r²SCAN+rVV10 run on BaPbCl₄ in P2₁/m (remark: without LO-TO splitting) finished: highest optical phonon frequency at Γ = 215 cm⁻¹
DFT-r2SCAN run on Cs₂(NO₃)F in Cm finished: cell volume per atom = 22.2 Å³/atom
r²SCAN+rVV10 run on Na₅SbS₄I₂ in Amm2 finished: frequency of the softest optical mode at the Brillouin-zone center = 41 cm⁻¹, highest optical phonon frequency for q → 0 including the nonanalytic term = 396 cm⁻¹, mean infrared-active phonon frequency = 122 cm⁻¹
G0W0@r²SCAN run on MgCN₂ in R3̄m finished: calculated difference between the direct and fundamental G0W0 band gaps without excitonic effects = 0.51 eV
r²SCAN+rVV10 run on RbBF₄ in Cmcm finished: magnetization M = 0.00 μ_B/atom
r²SCAN+rVV10 run on CsLaCdTe₃ in Cmcm finished: crystallographic density Dx = 5.40 g cm⁻³, signed distance to the hull of all other phases (positive above) = -20 meV/atom, atomisation energy per atom = 3.68 eV atom⁻¹ [lab value: density = 5.404 g/cm³ (orthorhombic, calculated from X-ray cell)]
anisotropic Eliashberg theory in PBEsol run on Sc₂ReOs₃ in P6₃/mmc finished: Tc obtained by solving the anisotropic Eliashberg equations = 12.0 K
DFT-r2SCAN run on rock-salt YAs in Fm-3m finished: plasma energy ħω_p (r2SCAN) = 1.72 eV, line resistivity at 8 nm linewidth and 300 K (square cross-section, r2SCAN) = 132.9 μΩ cm, phonon-limited resistivity at 77 K from the Ziman formula (r2SCAN) = 4.55 μΩ cm, phonon-limited temperature coefficient of resistivity α (r2SCAN, 300 K) = 0.37 % per K, electron transport lifetime τtr at 300 K (Drude model, r2SCAN) = 46.3 fs, r2SCAN electrical resistivity anisotropy ratio (max/min) = 1
isotropic Eliashberg theory in PBEsol, with spin-orbit coupling run on LaBi₃ in Pm3̄m finished: superconducting transition temperature from isotropic Eliashberg theory including spin-orbit coupling = 4.9 K
DFT-r2SCAN run on CsLi₄BrCl₄ in Amm2 finished: hydrostatic piezoelectric strain constant = 3.3 pC/N, minimum principal piezoelectric strain coefficient for a field along the polar axis = -10.2 pC/N, maximum shear-mode piezoelectric charge coefficient = 26.3 pC/N, maximum thickness-shear electromechanical coupling coefficient k² = 10.4 %
linear response in PBEsol run on TlInPb₂ in P4/mmm finished: electron-phonon interaction constant λ = 1.12
DFT-PBEsol run on MgRh4Al3 in Im-3m finished: cell volume per atom = 13.4 Å³/atom
DFT-PBE run on LiMnB₄ in P6/mmm finished: cell volume per atom = 8.3 Å³/atom
DFT-PBE run on KLiSn4Te5 in I-4 finished: formation energy = -0.46 eV atom⁻¹
rev-vdW-DF2 run on PbO in P4/nmm finished: magnetization M = 0.00 μ_B/atom
DFT-r2SCAN run on Tl₂Ba₂O₅ in Pnma finished: electron band mass = 1.06 mₑ
HSE06 with spin-orbit coupling run on BiInTe₃ in R3m finished: Eg (HSE06+SOC) = 0.00 eV
r²SCAN+rVV10 run on CsSbB6O12 in R-3 finished: crystallographic density Dx = 3.59 g cm⁻³, atomisation energy per atom = 6.21 eV atom⁻¹
DFT-r2SCAN run on ZrRhP in Pnma finished: crystallographic density Dx = 8.15 g cm⁻³, signed distance to the hull of all other phases (positive above) = -187 meV/atom, atomisation energy per atom = 6.23 eV atom⁻¹, D(EF) = 0.08 per eV per atom
DFT-HSE06 run on Na₂ZnSiO₄ in Pc finished: calculated minimum direct energy gap = 5.30 eV
phonons alone in PBEsol, at 300 K run on Ni₃HgBiS₂ in R3̄m finished: electronic mean free path ℓ at T = 300 K = 5.7 nm
DFT-HSE06 run on LuAgPo2 in P3m1 finished: formation energy = -0.77 eV atom⁻¹
DFT-r2SCAN run on SrNi2Sb2 in I4/mmm finished: cell volume per atom = 21.3 Å³/atom
DFT-r2SCAN run on YRh2Zn3 in Cmmm finished: cell volume per atom = 16.4 Å³/atom